DFT results

Calculations on the reaction Al-O-H* + Zr(NMe2)4 → Al-O-Zr(NMe2)3* + HNMe2 (next cycle's ligand exchange; following O-H* + AlMe3 → O-AlMe2* + CH4 and then O-AlMe2* + H2O → O-AlMe(OH)* + CH4 and then O-AlMe(OH)* + H2O → O-Al(OH)2* + CH4; the grafted Al is bonded to one O and one OH of the surface) on α-cristobalite SiO₂(101) surface with 4.9 single silanol groups/nm² (calculated in a cell of 1.63 square nanometers) with r2SCAN+rVV10 (remark: this method missed its lab check on barriers; a lower path may exist; other bonds change too; the starting surface has a lower form) yield a reaction barrier with respect to the adsorbed initial state of 0.55 eV, a transition state energy ETS referenced to the non-interacting reactants of -1.72 eV, a reverse barrier height measured from the adsorbed product state of 1.29 eV and an overall activation energy (maximum energy increase from any state to any later state, including desorption) of 1.83 eV.
With rev-vdW-DF2//r2SCAN+rVV10, we obtain for the etch step (*Si)2SiBr2 + H2O(g) → (*Si)SiBr2(OH) + *SiH (H2O breaking the Si-Si back bond; once the site has reacted with 1 Br2) on (100) silicon with a 2×1 dimer reconstruction and every dimer atom singly Br-terminated (computational cell spanning 1.18 nm² in the surface plane) (remark: r2SCAN+rVV10 missed its lab check on barriers; includes the strain of a crowded layer; one ligand starts as a bridge to another atom; other bonds change too) an activation energy Ea with respect to the adsorbed reactant state of 0.54 eV, a transition state energy ETS referenced to the free reactants of 0.34 eV, an activation energy of the reverse reaction of 1.59 eV and a ΔE‡_overall (maximum of Ej − Ei with state j after state i) of 0.54 eV.
Calculations on the etch step *In + *PH2 + HBr(g) → *In-Br + PH3(g) (HBr turning PH2 into PH3; once the site has reacted with 2 HBr) on adsorbate-free InP(110) (simulation cell with a 1.47 nm² cross-section parallel to the surface) with rev-vdW-DF2//r2SCAN+rVV10 (remark: not checked against measurements; a lower path may exist; the reference surface relaxed to a lower form) yield an energy barrier from the adsorbed state of 0.15 eV, an apparent activation barrier relative to the separated reactants of -0.15 eV and an activation energy of the reverse reaction, measured from the adsorbed products of 1.47 eV.
Calculations on the reaction O-H* + PCl3 → O-PCl2* + HCl (first ligand exchange) on hydroxylated α-Al₂O₃(0001) surface bearing 15.3 bridging OH per nm² (calculated in a cell of 1.37 square nanometers) with r2SCAN+rVV10 (remark: this method missed its lab check on barriers) yield a reaction barrier with respect to the adsorbed initial state of 0.72 eV, a transition state energy ETS referenced to the non-interacting reactants of 0.13 eV, a reverse barrier height measured from the adsorbed product state of 1.26 eV and an overall activation energy (maximum energy increase from any state to any later state, including desorption) of 0.72 eV.
With RPBE//r2SCAN+rVV10, we obtain for the reaction I* + H* → HI(g) (recombinative desorption) at two top atoms that face each other across a trough (Ge-I and Ge-H) on otherwise H-terminated Ge(110) (cell cross-section 1.36 nm² parallel to the surface) (remark: r2SCAN+rVV10 missed its lab check on barriers; no saddle was found) an activation barrier of 1.92 eV.
Calculations on the reaction Ga(CH3)3(g) → Ga(CH3)2* + CH3* (dissociative adsorption; Ga(CH3)2 goes to the N atom and CH3 to the In atom) at two bonded surface atoms (bare In and bare N) on bare InN(112̄0) surface (cell cross-section 1.40 nm² parallel to the surface) with HSE06-D3(BJ)//r2SCAN+rVV10 (remark: r2SCAN+rVV10 missed its lab check on barriers; a barrierless path may exist) yield an energy barrier measured from the adsorbed state of 0.14 eV, a relative energy of the transition state (zero = separated reactants) of -1.93 eV and a reverse reaction barrier of 0.43 eV.
With RPBE//r2SCAN+rVV10, we obtain for the etch step (*N)3Si(NH2) + HF(g) + NH3(g) → (*N)2SiF(NH2) + *NH + NH3(g) (HF breaking the Si-N back bond, with NH3 as the proton's relay) on a-Si₃N₄ surface model with 4.3 NH₂ sites and 4.3 NH sites per nm² (at the Si atom initially coordinated to four N atoms at 1.72, 1.75, 1.77 and 1.77 Å, breaking the 1.77 Å bond, 1.16 nm² supercell) (remark: r2SCAN+rVV10 missed its lab check on barriers; a higher saddle may lie on the way; its edge-sharing tetrahedra may be unusually reactive; one patch of a glass that a learned potential made; one site of one small amorphous model; the barrier may be largely the molecule's release from another site; the surface is metastable, as it has a lower form) an activation energy Ea with respect to the adsorbed reactant state of 2.17 eV.
With HSE06-D3(BJ)//r2SCAN+rVV10, we obtain for the etch step (*Si)GeH3 → *SiH + GeH2(g) (GeH2 leaving; once the site has reacted with 2 H2) on (2×1)-reconstructed Si₀.₅Ge₀.₅(100) surface with each dimer atom terminated by one hydrogen atom (cleaving the 1.53 and 2.40 Å bonds of the Ge initially bound to H (1.53, 1.53, 1.54 Å) and Si (2.40 Å), 1.22 nm² slab cell) (remark: r2SCAN+rVV10 missed its lab check on barriers; a lower path may exist; one random arrangement of the alloy; the products lie above the transition state; the saddle covers only part of the step) an energy barrier of 1.47 eV and an overall activation energy (maximum energy rise from any state to any later state, desorption included) of 2.09 eV.
Calculations on the ligand transfer F* + AlCl(CH3)2 → Cl* + AlF(CH3)2, which hands Cl to a top Sn atom (originally bonded to 5 O and 1 F) on SnO₂(110) (rutile, fluorinated, F coverage 9.3 nm⁻²) (simulation cell with a 1.29 nm² cross-section parallel to the surface) with r2SCAN+rVV10 (remark: this method missed its lab check on barriers; a barrierless path may exist; a higher saddle may lie on the way; a lower path may exist; a structure isn't fully relaxed; its electronic state is in doubt; other bonds change too; sensitive to the slab's thickness; the path was followed in a higher electronic state; the products lie above the transition state; the saddle covers only part of the step) yield an Ea from the initial state of the path of 1.40 eV and an apparent activation barrier relative to the separated reactants of -0.83 eV.
Calculations on the reaction Al-O + NH3 → Al-NH2 + H-O of one molecule with one Al-O bond in Al₂SiO₅ in the amorphous state (one typical bond, r = 1.8 Å, θ(Al–O–Al) = 123°/127° to it, nearest neighbors of attacked Al: 4 O, of leaving O: 3 Al) with PBE0-D3(BJ) on r2SCAN+rVV10 geometries (remark: barely checked against measurements; a learned potential made the glass; other bonds change too; probably about 0.2 eV too low, to judge by coupled cluster on molecules; the search is unsure in glasses with a metal; includes the molecule's move from another atom, where it may react more easily; the attacked bond doesn't fully break) yield a transition-state energy above the molecule's lowest state beside the bond of 0.88 eV.